* InGaZnO4 in a low-density amorphous state at 5.24 g/cm³, O atom (bonded to 3 In and 1 Zn; 2.75 Å from the defect) at an O vacancy holding two H (charge 0; as two H on metals; the missing O was bonded to 2 In and 2 Zn; nearest metals Zn at 2.1 Å, In at 2.2 Å, Zn at 2.6 Å, In at 3.2 Å and Ga at 3.4 Å): LAK on r2SCAN geometries (remark: such values missed their lab check; a learned potential made the glass; includes a lasting rearrangement of the glass) ¹⁷O C_Q 2.23 MHz